| Formula | Space group | System | Theory | Remark | Electron effective mass [mₑ] |
|---|---|---|---|---|---|
| Ba2CaWO6 | I4/m | +2.4% biaxial strain in the (110) plane, other dimensions held | PBE | doubtful | 0.89 |